Simulation summary

| formula | space group | case | experiment | theory | remark | theoretical band gap [eV] |
|---|---|---|---|---|---|---|
| hexagonal Y3Ir2CuAl3 | P-62m, no. 189 | at the lattice parameters of Y3Ni2CuAl3 | - | r²SCAN | - | 0.00 |
| cubic Y2CuIn | Fm-3m, no. 225 | - | - | HSE06 | - | 0.00 |
| monoclinic SnWO5 | Cm, no. 8 | - | - | optB86b-vdW | - | 0.86 |
| tetragonal Na2Ag2Br3I | P4/mmm, no. 123 | - | - | r2SCAN+SOC | - | 1.20 |
| cubic ZrRh2Zn | Fm-3m, no. 225 | - | - | r2SCAN+D3(BJ)-ATM | - | 0.00 |
| tetragonal Si3C2Ge | I-4m2, no. 119 | under biaxial strain of +3% in the (100) plane | - | HSE06 | - | 0.00 |
| L-Mg2NF | - | at a pressure of 10 GPa | - | PBEsol | - | 2.49 |
| rhombohedral In2Al2P3Sb | R3m, no. 160 | under biaxial strain of +1% in the (11-20) plane | - | rMGGAC | doubtful: the run may have ended in a false, metastable or unconverged electronic or spin state | 1.37 |
| zinc-blende ZnSe | F-43m | - | band gap 2.69 eV | r²SCAN | - | 1.87 |
| MgK2ZnH2F4 | I4/mmm | - | - | HSE06 | - | 6.45 |
| trigonal KIrS2 | P-3m1, no. 164 | - | - | r²SCAN | - | 1.57 |
| Zn4SnSiO8 | I-4 | - | - | ωB97X | - | 8.56 |
| orthorhombic MgLuNO | Pmma, no. 51 | - | - | HSE06 | - | 2.48 |
| cubic Cd3ZnS4 | P-43m, no. 215 | - | - | HSE06 | - | 2.16 |
| Y2AgAl7 | P-4m2 | - | - | HSE06 | - | 0.00 |
| rhombohedral Ba2AuCu2 | R-3m, no. 166 | at the lattice parameters of Ba2RhCu2 | - | HSE06 | - | 0.00 |
| orthorhombic Mg3ZnO4 | Pmmm, no. 47 | under biaxial strain of -1.2% in the (001) plane | - | r2SCANh | - | 4.80 |
| orthorhombic Ga2AlP2As | Imm2, no. 44 | - | - | r²SCAN | - | 1.82 |
| rhombohedral NaAuF2 | R-3m, no. 166 | - | - | AM05 | - | 1.55 |
| tetragonal AgGaTe2 | I-42d, no. 122 | shear strain of +3.6% between the [100] and [001] directions | unstrained AgGaTe2 (chalcopyrite, I-42d): band gap 1.32 eV (298 K, direct) | HSE06 | - | 1.14 |
| orthorhombic Mg4HgSe2Te3 | Imm2, no. 44 | - | - | HSE06 | - | 1.96 |
| V2AgGa | P4/mmm | - | - | HSE06 | - | 0.00 |
| trigonal SnGeSi | P-3m1, no. 164 | +4.5% (0001) biaxial strain, out-of-plane dimension fixed | - | rSCAN | - | 0.00 |
| orthorhombic CoNiB | Fmmm, no. 69 | - | - | PBEsol | - | 0.00 |
| trigonal NbBrCl | P3m1, no. 156 | - | - | HSE06+D3(BJ) | doubtful: the cells may be in different spin or electronic states, so their differences needn't come from the stated change | 0.00 |
| orthorhombic HgBe3STe3 | Amm2, no. 38 | - | - | HSE06 | - | 1.60 |
| orthorhombic MnCoPtNi | Pmmm, no. 47 | - | - | PBEsol | - | 0.00 |
| cubic WPt3 | Pm-3m, no. 221 | - | - | HSE06 | - | 0.00 |
| tetragonal WNi2Cu | P4/mmm, no. 123 | - | - | HSE12+SOC | - | 0.00 |
| rhombohedral CaMnSiCO6 | R3, no. 146 | - | - | HLE17 | - | 4.24 |
| rhombohedral TaSe2H | R3m, no. 160 | - | - | SOGGA11-X | - | 3.90 |
| monoclinic Rb2Li2SnO4 | C2/m, no. 12 | - | - | TASK | - | 4.39 |